First-principles data

According to rev-vdW-DF2, the reaction Ru(Cp)* + H* → Ru* + CpH* on Ru(10-15) (remark: the saddle is only one stage's, and another may be higher; the barrier may be far too high, as the path may not begin at the reactant's lowest pose; DFT didn't follow the whole path) has a Ru-C distance in the transition state (breaking bond) of 2.14 Å, a C-H distance in the transition state (forming bond) of 1.38 Å, a magnitude of the transition state's imaginary frequency (rigid slab) of 591 cm-1, a net Bader charge on the adsorbate in the transition state of -0.19 e and a zero-point correction to the forward barrier of -0.05 eV.